La3YLu2O9 (P3m1), +0.5% uniaxial strain along [0001]; hybrid DFT (HSE06); calculated band gap: 5.36 eV
ordered Cd₀.₂₅Mg₀.₇₅Se (Pmm2); hybrid DFT (HSE06); calculated band gap: 2.90 eV
B₂AsBi (R3m), +2% uniaxial deformation along [11-20]; DFT-LDA (remark: doubtful: the gap is so narrow that the bands may be crossed or inverted); calculated band gap: 0.12 eV
Ti3W3Al2C4 (P3m1), +0.8% uniaxial strain along [0001]; DFT (r2SCAN); calculated band gap: 0.00 eV
Mn₂O₃ (R-3), biaxially strained by -3% in the (0001) plane, cell otherwise fixed; DFT (r2SCAN); calculated band gap: 0.00 eV; vs experimental value: unstrained Mn2O3 (ζ, perovskite, P-1): band gap = 0.45 eV (direct)
hcp Ru (P63/mmc), +1.6% biaxial strain in the (0001) plane, other dimensions held; sX-LDA; calculated band gap: 0.00 eV; vs experimental value: unstrained Ru (hexagonal, P63/mmc): band gap = 0 eV (a metal, no gap)
wurtzite CdSe (P63mc), +2.4% uniaxial strain along [1-100]; DFT-LDA; calculated band gap: 0.26 eV; vs experimental value: unstrained CdSe (wurtzite, P63mc): band gap = 1.75 eV (298 K)
Sr₄CuAg₃Zn₂ (Cm), biaxially strained by +2% in the (001) plane, cell otherwise fixed; r2SCAN+D3(BJ); calculated band gap: 0.00 eV